According to G₀W₀@HSE06 with spin-orbit coupling, InSn3Sb [C2/m, no. 12] (start: HSE06) has a margin of the class by G0W0 of 0.65 eV, an inversion energy by G0W0 (negative if inverted) of -0.65 eV and a lasting inversion energy by G0W0 of -0.65 eV.